Computed values

According to sX-LDA, Si2GeSn [Ama2] has a theoretical band-gap energy of 0.00 eV.
According to DFT-HSE06, tetragonal TiPd2Zn3 [P4mm, #99] has a theoretical band-gap energy of 0.00 eV.